DFT results

Cr(SO4)(OH) (space group C2/c) by DFT-PBE → magnetization M 0.00 μB per atom
CrGeO4 (space group I4_1md, #109) by DFT (r2SCAN) → formation energy from the elements -1.98 eV atom⁻¹
RbLiCl2 (space group I4/mcm, #140) by r²SCAN+rVV10 → cell volume per atom 24.4 Å3/atom
germania (space group Pnnm, #58) by r²SCAN+rVV10 → magnetization M 0.00 μB per atom